formula; system; theory; d_Zr-Ge (new bond, final state) [Å]
Ge(100)-(2×1) with H-Ge-Ge-H surface dimers; reaction Ge-H* + ZrCp(NMe2)3 → Ge-Zr(C5H5)(NMe2)2* + HNMe2 (ligand exchange on a hydrogen-ended surface), in-plane supercell area 1.28 nm²; r2SCAN+rVV10; 2.86